{"formula": "gallium mononitride", "case": "Ca_Ga defect, q = -1", "xc": "r2SCAN", "remark": "such values missed their lab check", "initial-state N 1s core-level binding energy shift relative to the pristine crystal, averaged over 3 atoms at 2.2 Å from the defect center (lower value of 2 inequivalent site types at that distance) [eV]": -1.43, "initial-state ΔE_B(N 1s) w.r.t. perfect crystal (one atom at r = 2.2 Å from defect center, higher-valued of 2 site types at this r) [eV]": -1.32, "initial-state chemical shift of the nitrogen 1s binding energy for one atom 3.1 Å from the centre of the defect, referenced to the perfect lattice [eV]": -0.20}
{"formula": "thermal ALD of MoSi2 on Si-terminated hexagonal MoSi2(10-11) from MoCl4, then SiCl4, then H2", "case": "doses: 10 Pa for 2 s then 100 Pa for 10 s then 100 Pa for 10 s, with 5 s purges", "xc": "a mean-field microkinetic model on rev-vdW-DF2 (worse than guessing on published processes)", "remark": "this model missed its lab check; some by-products' volatility is assumed; saturation is unsure, as dense layers rebuild the surface; self-limited growth, off the film's composition", "net areal density of Mo atoms added per cycle at 200 °C [atoms/nm²]": 0.19, "net areal density of Si atoms added per cycle at 200 °C [atoms/nm²]": 0.00, "net areal density of Mo atoms added per cycle at 300 °C [atoms/nm²]": 1.3, "net areal density of Si atoms added per cycle at 300 °C [atoms/nm²]": 0.00, "net areal density of Mo atoms added per cycle at 400 °C [atoms/nm²]": 1.6, "net areal density of Si atoms added per cycle at 400 °C [atoms/nm²]": 0.00}
{"formula": "reaction Rh(CH2CHCH2)(CO)2(a) → Rh(CH2CHCH)(CO)2(a) + H(a) on RhSi(011) in the MnP structure with Si termination (axes b < a < c)", "xc": "harmonic transition-state theory on RPBE//rev-vdW-DF2", "remark": "a lower path, on which other bonds change too, may exist", "log10 k_f(200 °C) in s⁻¹": 2.7, "log10 k_f(300 °C) in s⁻¹": 4.7, "log10 k_f(400 °C) in s⁻¹": 6.1, "log10 of the backward rate constant in site⁻¹ s⁻¹ at 300 °C and unit coverages": 3.3, "log10 of the reactive sticking coefficient at 300 °C": -6.3}
{"formula": "a Ga dangling bond (backed by three As) near the interface of HfO2 on GaAs(110)", "case": "0.9 Å into the GaAs from interface 1, the upper (110) face of GaAs against HfO2, Fermi level at the VBM of GaAs, against H2 molecules", "xc": "HSE06", "remark": "one site in one model; not checked against measurements", "defect formation energy with the hydrogen-passivated site as the starting structure, charge +1 [eV]": -0.20, "defect formation energy with the hydrogen-passivated site as the starting structure, charge 0 [eV]": 0.83, "defect formation energy with the hydrogen-passivated site as the starting structure, charge -1 [eV]": 1.91}
{"formula": "the aqueous equilibrium [Ga(H2O)6]³⁺ + C3H3N2⁻ ⇌ [Ga(C3H4N2)(OH)(H2O)4]²⁺ + H2O", "case": "ligand, in any protonation state: pyrazole", "xc": "ωB97M-V/SMD//B3LYP-D4 with no outer waters", "remark": "this method missed its lab check; the method's mean absolute error on like measurements is 8.1 log units", "log K for binding at 25 °C": 26.3, "ΔG° of reaction at 25 °C [kJ/mol]": -149.9}
{"formula": "indium monophosphide", "sg": "F-43m, #216", "case": "fully relaxed (111)[-1-12] shear deformation", "xc": "RPBE", "remark": "the same calculation in r2SCAN missed its lab check; in r2SCAN an instability sets in before the peak", "ideal shear strength (first maximum of the true stress) [GPa]": 7.49}
{"formula": "amorphous Si3N4, surface groups: 4.3 NH2/nm² + 4.3 NH/nm²", "case": "reaction CHO2* + H* → HCOOH at a full inhibitor layer of HCOOH (bound by HCOOH + NH2* → CHO2* + NH3; 4.3 per nm²), lateral cell area: 1.16 nm²", "xc": "rev-vdW-DF2//r²SCAN+rVV10", "remark": "r2SCAN+rVV10 missed its lab check on layers' densities and losses; its edge-sharing tetrahedra may be unusually reactive; one patch of a glass that a learned potential made; the slab has a lower form", "ΔE_rxn to the separated products [eV]": 4.42}
{"formula": "m-hafnium(IV) oxide", "case": "Sc_Hf-C_O, charge +2, at a 3-fold site of O, C1 symmetry, local vibrational mode: the 2nd highest of 2, mainly a stretch of O-C", "xc": "HSE06 at r²SCAN's lattice", "remark": "its lab check passed, but had no case like this; may lie within the host's longitudinal optical band", "mode frequency (harmonic) [cm⁻¹]": 933}